## cubic AlAs
HSE06 results
computed least direct gap: 2.87 eV
experiment: smallest direct gap = 2.95 eV (zincblende, 300 K)